Calculated properties

Crystal	Space group	System	Functional	Result
As$_{4}$Ca$_{2}$MnPd$_{3}$	P$\bar{4}$m2, no. 115	-	DFT-PBEsol	density of states N(E) averaged over approximately E$_{F}$ ± 0.4 eV 0.430 states/eV per atom; near-E$_{F}$ spin polarization 2.67 %; maximum atom-resolved spin moment 3.400 Bohr magnetons
CaCuIn$_{4}$	P2$_{1}$/m, no. 11	neutral V$_{\mathrm{Cu}}$ center, supercell of 24 atoms	mBEEF	density of states N(E) averaged over approximately E$_{F}$ ± 0.4 eV 0.313 states/eV per atom
InNbPt$_{6}$	P4/mmm, no. 123	-	GAM	density of states N(E) averaged over approximately E$_{F}$ ± 0.4 eV 0.392 states/eV per atom
Pd$_{7}$Rh	Fm$\bar{3}$m, no. 225	neutral V$_{\mathrm{Pd}}$ center (next to 12 Pd), supercell of 32 atoms	MVS	density of states N(E) averaged over approximately E$_{F}$ ± 0.4 eV 1.715 states/eV per atom